Computed values

## Ca$_{2}$MgAg$_{3}$ (P6$_{3}$/mmc)
r2SCAN results
bulk modulus: 50 GPa

## Sr$_{2}$BiV$_{3}$O$_{11}$ (P$\bar{1}$)
r2SCAN+U results
bulk modulus: 70 GPa

## SmRhH$_{3}$ (Cmcm)
r2SCAN results
bulk modulus: 108 GPa

## CaMnSnO$_{4}$ (Imma)
r2SCAN+U results
bulk modulus: 129 GPa